Simulation summary

A sheet of Hf4SSe6Te in #8 (1 layer) was studied in vdW-DF2, where its ionization energy equals 5.49 eV.

O(N) (site 1 of 2) in In4N2PAs in #1 (1 in 8) was studied in vdW-DF-cx (remark: doubtful: it includes the strain energy of another functional's geometry), where its substitution energy equals -2.21 eV.

Within HSE06, V(Sr)[0] in SrCaMgPAs in #36 (60-atom cell) is found to have a calculated widest gap near the Fermi level of 1.689 eV.

Within LDA, Sc4FeCoSi2Ge2 in #8 (remark: doubtful: it includes the strain energy of another functional's geometry) is found to have an energy of formation of -0.90 eV/atom.